Calculated properties

Within SCAN0, CaSnS2 (P4/nmm) (started as P21/m) is found to have a volume of 24.2 Å3/atom. Within LDA, CaO3 (Aea2, #41) (ε_biax = +1% in the (001) plane) is found to have an energy difference ΔE with respect to the unstrained lattice of 1.104 meV per atom and an average in-plane stress (tensile positive) of 1.556 GPa. GeSi5C6 (C222, #21) was studied in r²SCAN, where its computed smallest direct gap equals 1.827 eV. BaCN2 (R-3m) was studied in GGA-PBEsol, where its computed band-gap energy equals 2.93 eV. Sr2Ag2AsPO8 (Amm2) was studied in r2SCAN+D4, where its ε∞ (isotropic average) equals 3.307 and its static refractive index n(0) averaged over directions equals 1.818. Within LDA, PtTeBr2 (P21/m) (on the lattice of PtTeCl2) is found to have a computed band-gap energy of 0.85 eV. Within PET-MAD-S 1.6+D3(BJ) (machine-learned potential), In3GaAl2As6 (P3m1, #156) is found to have a formation energy of -0.42 eV/atom. palmierite-type Ba3Nb2O8 (ε_biax = -1.6% in the (0001) plane) was studied in r²SCAN, where its energy difference ΔE with respect to the unstrained lattice equals 2.877 meV per atom and its average in-plane stress (tensile positive) equals -1.690 GPa.